trigonal Zr2PdAuGa2 in P-3m1, trigonal, P-3m1-type order, 38% pairs of dissimilar atoms; HSE06 hybrid DFT; density of states within about 0.4 eV of the Fermi energy: 0.504 states/eV per atom
Ta6CAs5 in Amm2; DFT (PBEsol); volume: 17 Å3/atom